Computed values

IrPdSn₂ [Pmc2₁] was studied in r²SCAN, where its interband ε2 (3 eV) equals 14 and its interband ε2 (5 eV) equals 10.